First-principles data

Q: What does r2SCAN+rVV10 give for the reaction Ge-Ge + NH3 → Ge-NH2 + H-Ge of one molecule with one Ge-Ge bond in GeSe (amorphous) (at one 2.5 Å bond picked for a low transition state and for a low product, with the attacked Ge bonded to 3 Se and 1 Ge, and the leaving Ge to 4 Ge at angles of 82°, 107° and 112° to the bond, in the product) (remark: a learned potential made the glass)?
A: The Bader effective charge of the Ge being attacked is 1.29 e, the q_Bader(leaving Ge) is 0.40 e, the Bader charge on the N atom of the molecule is -1.37 e and the Bader charge of the transferred hydrogen is -0.31 e.